monoclinic RbLiCd3O4 (Cm) by GAM => theoretical smallest direct gap 1.072 eV
monoclinic ordered PbSnSe0.25Te1.75 (Cm) by r2SCAN+rVV10 => theoretical width of the largest electronic gap close to EF 0.394 eV, theoretical HOMO-LUMO energy gap ΔEHL 0.394 eV
rhombohedral Nb7Mn6 (R-3m), (10-11) facet, t_film = 4.2 Å by PBEsol => surface energy γ 3.03 J/m2
orthorhombic Mg4BeZnS4Se2 (Amm2) by PBEsol (remark: doubtful: the cell and its end members may not have kept one structure) => mixing enthalpy with respect to I4mm Mg2ZnS2Se and I4mm Mg2BeS2Se 1.704 meV/atom
4H-CdBr2, 2D form, number of layers: 4 by r2SCAN+D4 => electron band mass 0.31 m_0
In3Se4 (C2/m), (110) surface, 3.8 Å film by HSE06 (remark: doubtful: a missing or small moment may come from starting with too little spin, or none) => E_vac − EF 4.97 eV
tetragonal Nb5Se4 (I4/m), nitrogen on the selenium site, site fraction 1/12 by PBEsol => D(E) averaged from about 0.4 eV below to about 0.4 eV above EF 0.520 states/eV per atom
tetragonal PtAu (P4/nmm), neutral vacant gold site, 36 atoms/cell by LDA => D(E) averaged from about 0.4 eV below to about 0.4 eV above EF 0.926 states/eV per atom
hexagonal ZrPdAg (P63/mmc), (11-20) facet, t_film = 4.7 Å by HSE03 (remark: doubtful) => E_vac − EF 4.18 eV
orthorhombic NbW2MoS8 (Imm2), neutral antisite molybdenum on the tungsten sublattice, 24 atoms/cell by GFN1-xTB (tight binding) => D(E) averaged from about 0.4 eV below to about 0.4 eV above EF 0.381 states/eV per atom
Mg2FeGa3 (Cmcm) by PET-OMat-S (machine-learned potential) => arithmetic mean of the Voigt and Reuss shear moduli 37.03 GPa, Young's modulus (Voigt–Reuss–Hill average) 97.70 GPa, Poisson's ratio (Hill) 0.319, speed of sound (longitudinal, polycrystalline) 5.099 km s⁻¹, S-wave velocity of the polycrystalline material 2.628 km s⁻¹, Debye temperature from elastic constants 346.3 K
Ca2AsH (P4/nmm) by GW (G0W0 from r2SCAN) => theoretical smallest direct gap 2.665 eV
rhombohedral BaVF6 (R-3), (11-20) facet, t_film = 7.4 Å by HSE06 => surface energy γ 0.14 J/m2
rhombohedral Ba2BiNbO6 (R3), neutral barium interstitial, pure-element reservoirs, 30-atom supercell by SCAN+rVV10 (remark: doubtful: it includes the strain energy of another functional's geometry) => formation enthalpy 1.33 eV
monoclinic ScHfZr2N (P2/m), tungsten on the zirconium site, site fraction 1/12 by r2SCAN+SOC (remark: doubtful: it includes the strain energy of another functional's geometry) => ΔE_sub 1.70 eV
cubic Ca4PoTe3 (Pm-3m) by GAM => hole effective mass mh* harmonically averaged over directions 0.317 m_0, arithmetic mean of the Voigt and Reuss shear moduli 20.16 GPa, Young's modulus (Voigt–Reuss–Hill average) 49.84 GPa, highest Γ-point phonon frequency of the simulation cell 149.2 cm-1, mixing enthalpy with respect to Fm-3m CaPo and Fm-3m CaTe 6.295 meV/atom, Poisson's ratio (Hill) 0.236
monoclinic NaP4N7 (C2/c), tin on the phosphorus site (site 1 of 2), site fraction 1/16 by r2SCAN => theoretical width of the largest electronic gap close to EF 3.214 eV, theoretical HOMO-LUMO energy gap ΔEHL 1.137 eV
tetragonal ZrScTi2Ni8Al4 (I4/mmm) by PET-OMat-S (machine-learned potential) => arithmetic mean of the Voigt and Reuss shear moduli 55.07 GPa, Young's modulus (Voigt–Reuss–Hill average) 147.4 GPa, highest Γ-point phonon frequency of the simulation cell 334.8 cm-1, mixing enthalpy with respect to P4/mmm ScTiNi4Al2 and P4/mmm ZrTiNi4Al2 0.298 meV/atom, Poisson's ratio (Hill) 0.338, speed of sound (longitudinal, polycrystalline) 6.000 km s⁻¹
La9Ga4 (I4/m), (110) surface, 8.6 Å film by PBEsol => D(E) averaged from about 0.2 eV below to about 0.2 eV above EF 1.150 states/eV per atom
Pt4NiCu4 (I4/mmm) by LDA => D(E) averaged from about 0.2 eV below to about 0.2 eV above EF 0.837 states/eV per atom
trigonal TiVMo2N4 (P3m1), (11-20) facet, t_film = 4.2 Å by PBEsol+DMFT => largest lasting magnetic moment of any d shell in the paramagnetic regime 0.253 μ_B, largest unscreened (instantaneous) d-shell local moment 1.746 μ_B, mass enhancement m*/m 1.196
hexagonal LaPtAs (P63/mmc), neutral boron interstitial defect, pure-element reservoirs, 24-atom supercell by r2SCAN => formation enthalpy 2.15 eV
monoclinic In2Al3GaP4As2 (C2) by PBEsol => formation energy from the elements -0.38 eV per atom
WPd3, (100) film, about 9 Å thick ({0001} on the underlying hexagonal axes) by HSE12s => E_vac − EF 5.09 eV